Simulation summary

| formula | system | theory | remark | result |
|---|---|---|---|---|
| free-standing (001) slab of polar orthorhombic (Pca21) ZrO₂ with 6 cation layers | polar c axis, 1 O replaced by 2 F apiece on each surface per 27 Å² cell, faces labeled by the as-cut polarization | LDA on r2SCAN+rVV10 geometries | not checked against measurements; the film left that phase as it relaxed, and what it became depends on the search; rough, as the bare film leaves this phase | reaction energy relative to the bare film per O replaced by 2 F, consuming HF and releasing H₂O (negative if favorable) -2.996 eV |
| a free-standing (001) film of 8 cation layers cut from polar orthorhombic (Pca21) Hf0.5Zr0.5O2 | polar axis c, Hf and Zr in alternate planes, 1×2 cell, with 1 × (O²⁻ added on the positive face and O²⁻ taken off on the negative face) per 53 Å² cell | LDA on r2SCAN+rVV10 geometries | not checked against measurements; rough, as the bare film leaves this phase | reaction energy ΔE_r for placing charges on the bare slab's two surfaces (per pair, exothermic if negative) 2.716 eV |